Crystal, System, Functional, Remark, "Change in transition-state energy from the clean surface, with both energies relative to the gas [eV]"
the reaction SiBr4* → SiBr3* + Br* on Si-terminated Mo3Si(110) precovered with 11.8 Si per nm², 1.35 nm² cell, r2SCAN+rVV10//rev-vdW-DF2, the same calculation in rev-vdW-DF2 missed its lab check on clean surfaces' barriers; the saddle is mainly another motion than the bond's breaking; it binds differently on the clean surface; the clean surface's value is doubtful, 0.36
surface step Ir(CH₂CHCH₂)(CO)₃* + O* → Ir(CH₂CCH₂)(CO)₃* + OH* on an Ir(111) slab carrying 7.4 preadsorbed O atoms per nm², 1.61 nm² cell, r2SCAN+rVV10//rev-vdW-DF2, "the same calculation in rev-vdW-DF2 missed its lab check on clean surfaces' barriers; the barrier may be far too high, as the path may not begin at the reactant's lowest pose; the clean surface was searched harder than the layer; the clean surface's cell may differ in width", 2.10
SiH₂Cl₂* dissociation into SiH₂Cl* and Cl* on Si-terminated NbSi₂(10-12) with 16.9 preadsorbed Nb atoms per nm², 1.53 nm² cell, optB88-vdW//rev-vdW-DF2, the same calculation in rev-vdW-DF2 missed its lab check on clean surfaces' barriers; the layer has a lower arrangement that the search missed; the surface itself rearranges; the layer is metastable; the clean surface's value is doubtful; further bonds break past the saddle, -2.55
the reaction H2O* → OH* + H* on Mo(110) precovered with 4.5 N(CH3)2 per nm², 1.12 nm² cell, RPBE//rev-vdW-DF2, "the layer rearranges into a higher form than its reference, and a lower one may exist; it binds differently on the clean surface", 0.55